A C atom (bonded to 2 O and C) of intact adsorbed CF3COOH on Mo(110)-(2×1) with 0.5 ML of O in threefold hollow sites (coverage 0.89 × 10¹⁴ cm⁻²) was studied in PBEsol ΔSCF on r2SCAN+rVV10 geometries (remark: its lab check passed, but had no case like this; at best metastable, as a reacted form is lower), where its binding energy of the C 1s photoemission line (zero at the Fermi level, calibrated using one measured line) equals 287.51 eV. CCCC adsorbed on Ni-terminated δ-Ni2Si(100) (axes b < a < c) was studied in rev-vdW-DF2, where its d_min(C–Ni), adsorbate C to surface Ni equals 1.86 Å, its d_min(C–Si), adsorbate C to surface Si equals 2.04 Å and its d_max(C-C) within the adsorbate equals 1.35 Å. Within CCSD(T)//ωB97X-D3(BJ), the gas-phase dissociative ionization e⁻ + Zr(OMe)2 → Zr(OMe)⁺ + OCH3 + 2 e⁻ (remark: not checked against measurements; a ground state's spin is unsure) is found to have a 0 K thermochemical threshold energy of 11.05 eV. TiO2:Al,H (rutile, 1 Al_Ti + 1 H_i in 8 f.u.) (lowest-energy site configuration examined, film of (001) orientation biaxially strained to -2%, P1 space group, axes as in ideal rutile with b ≥ a, single domain at 0 K with the cell held fixed) was studied in LDA (remark: the same calculation in r2SCAN+rVV10 missed its lab check; r2SCAN+rVV10 missed a lab check of how strain shifts anatase's soft mode; undoped rutile TiO2 comes out much too soft), where its field-induced polarization perpendicular to the film at 1 MV/cm, for the softer field polarity equals 8.71 μC/cm2 and its dielectric energy storage density under 1 MV/cm perpendicular to the film for the softer field sign equals 4.30 J/cm³. substitutional Mg on the In site near the amorphous Al2O3/bixbyite In2O3(001) interface (3.8 Å inside the bixbyite In2O3 layer, measured from interface 1) was studied in r²SCAN (remark: one site in one model; the same calculation in HSE06 missed its lab check), where its (+1/-1) charge-transition level measured from the valence-band top of bixbyite In2O3 equals 0.19 eV. the removal of one fluorine atom from an isolated GeF4(OH2) molecule to leave GeF3(OH2) was studied in PBE0-D3(BJ)//ωB97X-D3(BJ) (remark: not checked against measurements), where its bond dissociation energy D_0 equals 5.00 eV. An O atom (bonded to 1 H at 0.97 Å, 2 Zn at 2.05 to 2.15 Å and 1 In at 2.30 Å; bonded to the added H; 5.2 Å into the amorphous InGaZnO4 from the interface) at interstitial H (charge +1; 6.0 Å into the amorphous InGaZnO4 from the interface) in a stack of amorphous InGaZnO4 with an amorphous SiO2 overlayer was studied in r2SCAN ΔSCF on HSE06 geometries (remark: atoms' shifts narrowly missed their lab check; one small model of the interface), where its oxygen 1s binding energy minus its average over the interior of the amorphous InGaZnO4 lacking the defect equals 1.53 eV. Within HSE06, a zinc–oxygen divacancy in wurtzite zinc oxide (space group P6_3mc, No. 186) (charge +2, spin 1, about Cs symmetry, nucleus: Zn with 4 O at 1.90 to 2.00 Å, 4.69 Å from the atom with the most spin) (remark: the isotropic part lacks core polarization) is found to have a ⁶⁷Zn principal hyperfine coupling constant (smallest in magnitude) of -1.54 MHz, a middle ⁶⁷Zn A-tensor principal value (ordered by magnitude) of -2.01 MHz and a ⁶⁷Zn HFC tensor eigenvalue of greatest magnitude of -2.25 MHz. Within LAK on r2SCAN geometries, a Ga atom (bonded to 4 O; 3.28 Å from the defect) at interstitial H (charge +1; as a hydroxyl; nearest metals Zn at 2.5 Å, In at 2.8 Å, In at 2.8 Å, Ga at 3.0 Å and In at 3.1 Å) in a-InGaZnO4 cooled at a rate of 270 × 10¹² K/s (remark: such values missed their lab check; a learned potential made the glass) is found to have a NQCC C_Q for Ga-71 of 18.9 MHz. An H on metal at interstitial H (charge -1) in amorphous In-Ga oxide (In:Ga = 3:1) was studied in LAK on r2SCAN geometries (remark: such values missed their lab check, which had only other elements; a learned potential made the glass; some sites aren't minima in HSE06; some sites include a lasting rearrangement of the glass; most sites probably have a lower form), where its arithmetic mean of the ²H C_Q magnitudes at 16 sites equals 0.067 MHz, its minimum magnitude of the ²H quadrupolar coupling constant C_Q over 16 sites equals 0.034 MHz, its maximum magnitude of the ²H quadrupolar coupling constant C_Q over 16 sites equals 0.114 MHz and its 1σ spread in the magnitude of C_Q(²H) across 16 sites equals 0.021 MHz. Within r²SCAN, Mg on Ti's site at the I2 stacking fault on (0001) in titanium (Ti) (space group P6_3/mmc, No. 194) (remark: this method probably overstates the magnetism) is found to have a m_Mg at the fault-plane nearest site of 0.00 Bohr magnetons. A substitutional Y impurity at the B site in cubic boron arsenide (space group F-43m, No. 216) (uncharged defect, yttrium relaxed away from the ideal site, effectively an interstitial with an adjacent vacancy) was studied in HSE06 (remark: from a small supercell, whose images affect the defect strongly), where its on-site force constant of Y along the softest direction equals 7.7 eV/Å², its middle eigenvalue of the on-site force-constant matrix of Y equals 24.2 eV/Å² and its Y self-force constant along the stiffest principal axis equals 24.2 eV/Å². Within ωB97M-V/C-PCM//B3LYP-D4 with no outer waters and a literature proton hydration energy, the loss of H⁺ from [La(H2PO4)(H2O)8]²⁺ to form [La(HPO4)(H2O)8]⁺ in aqueous solution (ligand, in any protonation state: phosphate) (remark: the same calculation in ωB97M-V/SMD missed its lab check) is found to have an acidity constant pK_a at 25 °C of 3.9. The ligand transfer O* + SF4 → O-SF3* + F*, which hands F to a top Co atom (originally bonded to 5 O) on bare CoO(100) surface (A = 1.42 nm² per surface cell) was studied in rev-vdW-DF2//r2SCAN+rVV10 (remark: not checked against measurements), where its product energy with respect to the separated reactants equals -1.26 eV and its reaction energy relative to the separated reactants, at the most favorable site found equals -1.66 eV. Within LC-ωPBE-D3(BJ)/SMD//B3LYP-D4, the hydrolysis of the Si–Cl bond of Si(OH)3-Cl in water (3 additional explicit water molecules, pure water, associative mechanism) (remark: this method missed its lab check) is found to have a largest free energy barrier at 25 °C measured from the reactants or any preceding minimum of 45.0 kJ/mol and a log10 of the reaction rate per bond in 1/s from the Eyring equation for pure water at 25 °C of 4.9. Within ωB97M-V//ωB97X-D3(BJ), the gas-phase electron–WOF collision process yielding the WO⁺ fragment ion, a neutral F atom and 2 free electrons (remark: not checked against measurements) is found to have a 0 K thermochemical threshold energy of 13.84 eV.